First-principles data

oxygen interstitial (O_i) in a-InGaZnO4 quenched at a rate of 270 K/ps (at a site where it rests at charge 0 as a peroxide ion, with O bonded to Zn at 2.00 Å, In at 2.09 Å, and O bonded to In at 2.12 Å, Zn at 2.27 Å, Zn at 2.32 Å) was studied in r2SCAN (remark: a learned potential made the glass; not checked against measurements, and a related check on crystals missed; a single hole may be bound too weakly; one site in one model; includes a lasting rearrangement of the glass; the holes would rather be in the valence band), where its (0/−1) level's depth below the conduction band minimum equals 1.58 eV and its (0/−1) level relative to the valence band maximum equals -0.46 eV.